crystal; space group; case; method; remark; result
Ir1 Ta1 Te4; P2/m, no. 10; -; r2SCAN+rVV10; -; atomic volume 27.6 Å3/atom
Br48 Sb15 Tm1; Cm, no. 8; (20-1) surface; r2SCAN+rVV10; -; specific surface energy 0.14 J/m²
ZrNbGa; P63/mmc; -; r2SCAN+rVV10; -; "shear modulus G 75 GPa; elastic modulus (E) 191 GPa"
Mn1 Se4 Si2; R-3m, no. 166; -; r2SCAN+rVV10; -; atomic volume 20.3 Å3/atom
Nb3AlN; Cmcm; -; DFT-r2SCAN; -; formation energy -0.76 eV per atom
Mg3 N2; P-3m1, no. 164; -; DFT-r2SCAN; -; K0 119 GPa
O4 Pb1 Si1 Sr1; P212121, no. 19; -; DFT-r2SCAN; -; calculated min. direct gap 4.29 eV
Nd2 Ni1 O6 Ru1; P21/c, no. 14; -; DFT-r2SCAN; 4f levels left out; calculated min. direct gap 0.64 eV
CuPbAs; P-6m2; -; DFT-r2SCAN; with spin-orbit coupling; energy relative to the most stable decomposition products 48 meV atom⁻¹
As1 Bi11 In20 Se48; F222, no. 22; -; HSEsol; -; calculated band gap 1.18 eV
Ge3 Sr1 Zn4; P4/mmm, no. 123; -; DFT-r2SCAN; -; formation energy -0.24 eV per atom
Ca1 Mg2 P2; P-3m1, no. 164; -; DFT-HSE06; -; "calculated min. direct gap 3.19 eV; crystallographic density Dx 2.32 g cm⁻³; energy relative to the most stable decomposition products -84 meV atom⁻¹"